- TaTi2Fe3As3 (Amm2): HSE06 hybrid DFT energy of formation -0.21 eV per atom